According to HSE06-D3(BJ)//r2SCAN+rVV10 with a CCSD(T) cluster correction, the reaction O-TiBr3* + H2O → O-TiBr2(OH)* + HBr (co-reactant's ligand exchange; following O-H* + TiBr4 → O-TiBr3* + HBr; the grafted Ti is bonded to one O of the surface) on α-cristobalite SiO2(101) with 4.9 single silanols per nm² (1.63 nm² cell) (remark: r2SCAN+rVV10 missed its lab check on barriers) has a ΔE‡ relative to the adsorbed reactants of 1.14 eV, a ΔE‡ relative to separated reactants of 0.15 eV, a transition-state energy relative to the adsorbed products of 0.46 eV and an effective activation barrier E$_{eff}$ (maximum height of any state above any preceding state, desorption included) of 1.14 eV.